Calculated properties

PET-OMat-S (machine-learned potential) run on Mg2FeRh4Ge (magnesium iron rhodium germanide) [P4/mmm], neutral Ge vacancy (VGe), 32-atom supercell, referenced to the pure elements finished: formation energy = 3.4 eV
HSE06+D3 run on LiCN4H2O [P-1], two-dimensional crystal, 1 layer thick finished: electron affinity = 0.9 eV
DFT (LDA) run on Sc6Ir3RhCu2 intermetallic [Cm] finished: density of states within about 0.4 eV of the Fermi level = 0.561 states/eV per atom
DFT-r2SCAN run on CaY2ZrAs4 (calcium yttrium zirconium arsenide) [P2/m], neutral Ca vacancy (VCa), 32-atom supercell finished: density of states within about 0.4 eV of the Fermi level = 0.275 states/eV per atom
HLE17 run on CsHSe [R3m], (11-20) face, slab thickness = 14.0 Å finished: electron affinity = 1.8 eV
vdW-DF2 run on GeSi5 [Cc], P substituting for Si (PSi) (site 3 of 5), 1 of 60 replaced (remark: doubtful: it includes the strain energy of another functional's geometry) finished: substitution energy = 0.6 eV
DFT-HSE06 run on In3Ga4Sb7 (indium gallium antimonide) [P1], neutral native Sb interstitial (Sb_i), 28-atom supercell finished: calculated widest gap near the Fermi level = 0.486 eV, calculated gap between filled and empty levels = 0.000 eV
DFT-r2SCAN run on InPS3 [Immm] finished: formation energy = -0.3 eV per atom
DFT-r2SCAN run on LiAuP2 [C2/m], Hg substituting for Au, 1 in 12 (remark: doubtful) finished: substitution energy = 0.8 eV
DFT-PBEsol run on Ba2SrMg intermetallic [P4/mmm], In substituting for Mg (InMg), 1 of 8 replaced finished: density of states within about 0.4 eV of the Fermi level = 1.271 states/eV per atom
HSEsol run on Zn2Cd3S2Se3 [R3m] finished: calculated band gap = 1.5 eV
DFT-r2SCAN run on La2W2O9 (lanthanum tungsten oxide) [P-1], Y substituting for La (YLa) (site 1 of 2), 1 of 4 replaced finished: substitution energy = 0.6 eV